PET-OMat-S (machine-learned potential) run on LiZrCu₄ (F4̄3m, No. 216) finished: G_H = 47.80 GPa, Hill-averaged Young's modulus = 124.8 GPa, second-order elastic constant C11 = 157.7 GPa, second-order elastic constant C12 = 81.30 GPa, second-order elastic constant C44 = 55.51 GPa, VRH Poisson's ratio = 0.305
rVV10 run on Hg₃Sb₂BrCl (P1, No. 1) finished: G_H = 8.28 GPa, Hill-averaged Young's modulus = 21.83 GPa, Γ-point frequency of the computational cell's topmost phonon branch = 230.7 cm-1, VRH Poisson's ratio = 0.319